DFT results

compound; space group; system; method; volume [Å³/atom]
CSi3; P-6m2; biaxial ε_∥ = +1.5%, (0001) plane; HSE06; 15.1
CdNbPt2; P4/mmm; -; PBEsol; 16.3